When a C atom (in C5H16NSi, which has no bond to the surface; bonded to 3 H and Si; C-Si 1.85 Å; one of 2 alike) of reacted SiMe3(NMe2) (turned into C5H16NSi (with H from the slab, with no bond to the surface)) on hydroxylated α-quartz SiO<sub>2</sub>(10-10) with 7.6 vicinal silanol groups per nm² (coverage 0.76 per nm²) is calculated with PBEsol ΔSCF on r2SCAN+rVV10 geometries (remark: not checked against measurements; other products may be lower), the core-level C 1s binding-energy shift (relative to C bonded to 3 H and Si in gaseous SiMe3(NMe2)) is 0.67 eV. When a C atom (bonded to H and 2 C, and to Si of the surface) of intact adsorbed Ru(EtCp)2 on clean β-Si<sub>3</sub>N<sub>4</sub>(0001) surface (coverage 0.67 per nm²) is calculated with r2SCAN ΔSCF on r2SCAN+rVV10 geometries (remark: not checked against measurements; the surface is metastable, as it has a lower form; partly dissociated, with a bond stretched by over 18%), the core-level C 1s binding-energy shift (relative to C bonded to H, 2 C and Ru in gaseous Ru(EtCp)2, 1.43, 1.43 and 2.18 Å from its heavy neighbours) is -0.24 eV, the initial-state part of the C 1s shift (relative to C bonded to H, 2 C and Ru in gaseous Ru(EtCp)2, 1.43, 1.43 and 2.18 Å from its heavy neighbours) is 0.79 eV and the final-state (screening) part of the C 1s shift (relative to C bonded to H, 2 C and Ru in gaseous Ru(EtCp)2, 1.43, 1.43 and 2.18 Å from its heavy neighbours) is -1.03 eV. When a C atom (bonded to 3 F and C) of intact adsorbed CF3COOH on pristine tungsten (110) substrate (coverage 0.88 per nm²) is calculated with RPBE ΔSCF on r2SCAN+rVV10 geometries (remark: not checked against measurements), the core-level C 1s binding-energy shift (relative to C bonded to 3 F and C in gaseous CF3COOH, after adding the adsorbate-free surface's work function) is -2.56 eV. When a C atom (bonded to 3 H and C; 3.5 Å above the adsorbate-free surface's top heavy atom; one of 2 alike) of intact adsorbed dicobalt hexacarbonyl tert-butylacetylene on pristine copper (111) substrate (coverage 0.67 per nm²) is calculated with r2SCAN ΔSCF on r2SCAN+rVV10 geometries (remark: not checked against measurements; partly dissociated, with a bond stretched by over 18%), the core-level C 1s binding-energy shift (relative to C bonded to 3 H and C in gaseous CCTBA, after adding the adsorbate-free surface's work function) is -1.64 eV, the initial-state part of the C 1s shift (relative to C bonded to 3 H and C in gaseous CCTBA, after adding the adsorbate-free surface's work function) is 0.05 eV and the final-state (screening) part of the C 1s shift (relative to C bonded to 3 H and C in gaseous CCTBA, after adding the adsorbate-free surface's work function) is -1.69 eV. We ran PBEsol ΔSCF on r2SCAN+rVV10 geometries on a C atom (in C2H6Al; bonded to 3 H and Al, and to Al of the surface) of reacted AlMe3 (split into C2H6Al (on Al and O) and CH3 (on Al)) on hydroxylated α-Al<sub>2</sub>O<sub>3</sub>(1-102) (4.1 terminal OH/nm², 4.1 bridging OH/nm²) (coverage 0.82 per nm²) (remark: not checked against measurements; other products may be lower) and found that its core-level C 1s binding-energy shift (relative to C bonded to 3 H and Al in gaseous AlMe3) is -0.71 eV. We ran r2SCAN ΔSCF on r2SCAN+rVV10 geometries on a C atom (bonded to 3 H and Al; one of 3 alike) of intact adsorbed AlMe3 on Si(100)-(2×1), with one NH2 and one H on each dimer, and every NH2 on the same side of the row (coverage 0.85 per nm²) (remark: not checked against measurements) and found that its core-level C 1s binding-energy shift (relative to C bonded to 3 H and Al in gaseous AlMe3) is -2.39 eV, its initial-state part of the C 1s shift (relative to C bonded to 3 H and Al in gaseous AlMe3) is -0.94 eV and its final-state (screening) part of the C 1s shift (relative to C bonded to 3 H and Al in gaseous AlMe3) is -1.45 eV. We ran r2SCAN ΔSCF on r2SCAN+rVV10 geometries on a C atom (in C2H5; bonded to 2 H and C, and to 3 Co of the surface; one of 2 alike) of the adsorbed product of the step ZnEt* → Zn* + Et* (earlier: ZnEt2 dissociates at its bond to Et) on pristine cobalt (0001) substrate (coverage 1.19 per nm²) (remark: not checked against measurements; the product may have lower forms) and found that its core-level C 1s binding-energy shift (relative to C bonded to 3 H and C in gaseous ZnEt2, after adding the adsorbate-free surface's work function) is -1.33 eV, its initial-state part of the C 1s shift (relative to C bonded to 3 H and C in gaseous ZnEt2, after adding the adsorbate-free surface's work function) is 2.30 eV and its final-state (screening) part of the C 1s shift (relative to C bonded to 3 H and C in gaseous ZnEt2, after adding the adsorbate-free surface's work function) is -3.63 eV. We ran HSE06 ΔSCF on r2SCAN geometries on the hydrogen-titanium pair (H<sub>i</sub>–Ti<sub>Si</sub>) in 4H-carborundum (4H polytype, charge +1, on the Si site with 4 C at 1.88 to 1.89 Å, atom: C with 1 H at 1.08 Å and 3 Si at 1.87 Å, 1.1 Å from the defect) (remark: such values missed their lab check; it made C-H's shift too negative) and found that its core-level C 1s binding-energy shift (relative to the same site in the perfect crystal) is 0.81 eV and its core-level C 1s binding-energy shift (relative to the mean over C's sites in the perfect crystal) is 0.84 eV. We ran HSE06 ΔSCF on r2SCAN+rVV10 geometries on a C atom (bonded to 3 F and C) of intact adsorbed CF3COOH on surface-fluorinated (-111)-oriented monoclinic HfO<sub>2</sub> (fluorine areal density 18.3 nm⁻²) (coverage 0.76 per nm²) (remark: not checked against measurements; the surface is metastable, as it has a lower form; a bond of the surface opens) and found that its core-level C 1s binding-energy shift (relative to C bonded to 3 F and C in gaseous CF3COOH) is -0.05 eV. When a C atom (bonded to 3 H and Al; one of 2 alike) of intact adsorbed AlMe2(OiPr) on bare anatase TiO2(101) (coverage 0.86 per nm²) is calculated with r2SCAN ΔSCF on r2SCAN+rVV10 geometries (remark: not checked against measurements), the core-level C 1s binding-energy shift (relative to C bonded to 3 H and Al in gaseous AlMe2(OiPr)) is -1.14 eV, the initial-state part of the C 1s shift (relative to C bonded to 3 H and Al in gaseous AlMe2(OiPr)) is 0.01 eV and the final-state (screening) part of the C 1s shift (relative to C bonded to 3 H and Al in gaseous AlMe2(OiPr)) is -1.15 eV. When a C atom (in CH3; bonded to 3 H, and to Ge of the surface) of the adsorbed product of the step InMe3 → InMe2* + Me* on adsorbate-free Ge(100) with buckled Ge-Ge dimers in a p(2×2) arrangement (coverage 0.78 per nm²) is calculated with HSE06 ΔSCF on r2SCAN+rVV10 geometries (remark: not checked against measurements; the product may have lower forms), the core-level C 1s binding-energy shift (relative to C bonded to 3 H and In in gaseous InMe3) is -0.80 eV. We ran PBEsol ΔSCF on r2SCAN+rVV10 geometries on a C atom (in C8H10O2Ru; bonded to O and Ru, and to Pt of the surface; one of 2 alike) of the adsorbed product of the step Ru(dmbd)(CO)3 → Ru(dmbd)(CO)2* + CO* (dmbd = 2,3-dimethylbutadiene) on 0.25 ML O(fcc)/Pt(111)-(2×2) (coverage 0.94 per nm²) (remark: not checked against measurements; the program warned about the relaxation's electronic state; the product may have lower forms) and found that its core-level C 1s binding-energy shift (relative to C bonded to O and Ru in gaseous Ru(dmbd)(CO)3, after adding the adsorbate-free surface's work function) is -1.43 eV.